First-principles data

* H_O in low-density a-InGaZnO4 (5.24 g/cm³), mean over 3 sites with 2 In + 2 Zn around the site: HSE06 (remark: a learned potential made the glass; not checked against measurements) min. single-hop energy barrier for hydroxyl formation from H bound to metal, charge state +1 1.50 eV, smallest activation energy for an elementary H jump between metal cations, charge state +1 1.48 eV